First-principles data

Calculations on Zr-site As in monoclinic zirconium oxide in No. 14 (charge -1) with HSE06 yield a shortest As–O interatomic distance of 1.82 Å, an As–O stretching force constant for the nearest O atom of 11.2 eV/Å², a separation of arsenic from its 2nd nearest neighbouring oxygen atom of 1.84 Å, a k_stretch(As–O) for the 2nd closest O atom to As of 10.9 eV/Å², an As–O distance (3rd nearest O atom) of 1.87 Å and an As–O bond-stretching force constant k (3rd closest O atom) of 9.7 eV/Å².
Calculations on O-site As in bixbyite indium sesquioxide in No. 206 (charge +1, As relaxed off the site) with r2SCAN yield an interatomic distance between As and the closest of the oxygen atoms neighboring it or its unrelaxed position of 1.88 Å, a radial force constant for the shortest As–O contact (counting O atoms neighbouring As or its unrelaxed site) of 13.2 eV/Å², an interatomic distance between As and the closest of the indium atoms neighboring it or its unrelaxed position of 2.40 Å, a radial force constant for the shortest As–In contact (counting In atoms neighbouring As or its unrelaxed site) of 13.5 eV/Å², a length of each of the 2nd through 3rd shortest As–In contacts, counting neighbors of As and of its unrelaxed position of 2.59 Å and a spring constant for stretching between arsenic and each of the 2nd through 3rd closest indium atoms adjacent to it or to its initial position of 7.2 eV/Å².
With HSE06, we obtain for O-site As in beta-gallia in No. 12 (threefold (two tetrahedral Ga neighbors) O site, charge +1) a shortest As–O interatomic distance of 1.91 Å, an As–O stretching force constant for the nearest O atom of 10.6 eV/Å², an As-Ga bond length (2 nearest Ga atoms) of 2.27 Å, an As–Ga bond-stretching stiffness for each of the 2 Ga atoms closest to As of 13.6 eV/Å², an As–Ga distance (3rd nearest Ga atom) of 2.30 Å and an As–Ga bond-stretching force constant k (3rd closest Ga atom) of 12.6 eV/Å².
With PBEsol, we obtain for As on Sn's site in rutile SnO2 in P42/mnm (charge +1) an As-O bond length (4 nearest O atoms) of 1.89 Å, an As–O bond-stretching stiffness for each of the 4 O atoms closest to As of 4.4 eV/Å², an As–O distance (5th to 6th nearest O atoms) of 1.91 Å and a radial spring constant between arsenic and the 5th to 6th closest oxygen atoms of 3.1 eV/Å².
Calculations on Zn-site As in IGZO (ZnInGaO4) in No. 160 (ordered model, charge +1) with r2SCAN yield an As-O bond length (2 nearest O atoms) of 1.85 Å, an As–O bond-stretching stiffness for each of the 2 O atoms closest to As of 11.2 eV/Å², an As–O distance (3rd nearest O atom) of 1.86 Å, an As–O bond-stretching force constant k (3rd closest O atom) of 8.5 eV/Å², a separation between arsenic and its 4th closest neighboring oxygen atom of 2.51 Å and an As–O stretching force constant for the 4th nearest O atom of -1.1 eV/Å².
With HSE06, we obtain for O-site As in α-aluminium oxide in No. 167 (charge +5, As relaxed off the site, like an interstitial beside a vacancy) (remark: its small supercell probably lowers the symmetry) a d(As–O) for the 2 closest O neighboring As or its starting site of 1.70 Å, a d(As–Al) for the 2 closest Al neighboring As or its starting site of 2.84 Å, an interatomic distance from As to its 3rd nearest Al among the neighbours of As and of its original site of 2.96 Å and a 4th shortest As···Al contact distance among Al atoms adjacent to As or to its initial position of 2.97 Å.